Calculated properties

| Formula | Space group | Method | Result |
|---|---|---|---|
| cesium lanthanum telluride (CsLaTe$_2$) | P6$_3$/mmc, #194 | r2SCAN+rVV10 shifted to the HSE06 gap | n$_∞$ 2.40; ε$_{inf}$ 5.76; refractive index n (λ = 589 nm) 2.66; birefringence in the long-wavelength limit 0.103; birefringence at 589 nm 0.173; direct absorption onset at α = 1 μm⁻¹ 2.73 eV |
| YScSi2O7 | C2 | r2SCAN shifted to the HSE06 gap | n$_∞$ 1.74; ε$_{inf}$ 3.02; refractive index n (λ = 589 nm) 1.76; birefringence in the long-wavelength limit 0.056; birefringence at 589 nm 0.059; V-number 59 |